Calculated properties

## clean (-111)-oriented monoclinic HfO2 surface, surface Hf atom (bonded to 6 O, and to Cl of the adsorbate; 1.3 Å below the adsorbate-free surface's top heavy atom; one of 4 alike) beside reacted GeCl4 (split into Cl3Ge (on Hf and O) and Cl (on Hf)), adsorbate coverage of 0.76 per nm²
HSE06 ΔSCF on r2SCAN+rVV10 geometries results
remark: its lab check passed, but had no case like this; other products may be lower; less sure for a transition metal in a compound
core-level Hf 4f7/2 binding-energy shift (relative to the substrate's own line): 0.12 eV

## amorphous SiO2 slab with 2.1 –OSiMe3/nm² and 2.1 OH/nm² on its surface, Hf atom (bonded to 4 Br, and to 2 O of the surface) of intact adsorbed HfBr4, adsorbate coverage of 0.69 per nm²
PBEsol ΔSCF on r2SCAN+rVV10 geometries results
remark: not checked against measurements; one small patch, and a learned potential made the glass; the surface is metastable, as it has a lower form; less sure for a transition metal in a compound
core-level Hf 4f7/2 binding-energy shift (relative to Hf bonded to 4 Br in gaseous HfBr4): -1.97 eV